Calculated properties

Compound, Space group, Method, Energy separation ΔE to the next valence band [eV]
AgTl2I3, #148, r²SCAN+rVV10, 0.01
C12H15N3O4, #1, r²SCAN+rVV10, 0.15
CaB2O4, #9, DFT-r2SCAN, 0.24
Rb2CdBr4, P21/m, r²SCAN+rVV10, 0.00
CuCaN, #131, DFT-r2SCAN, 0.00
GaCl4, #12, r²SCAN+rVV10, 0.21
BaSiP2, C2/c, r²SCAN+rVV10, 0.00
Mo2K3O6F3, #194, DFT-r2SCAN, 0.00
HoErO2S, P3m1, DFT-r2SCAN, 0.00
BiHo2Na3O6, #12, DFT-r2SCAN, 1.01
CCl4, P21/c, r²SCAN+rVV10, 0.00
BaSrPH, Amm2, r²SCAN+rVV10, 0.34
Ba2OsO6, Fm-3m, DFT-r2SCAN, 0.00
PbFCl-type CaHBr, -, r²SCAN+rVV10, 0.07
G-La2Si2O7, P21/c, DFT-r2SCAN, 0.00
C20H28Cd3N2O20, #2, r²SCAN+rVV10, 0.06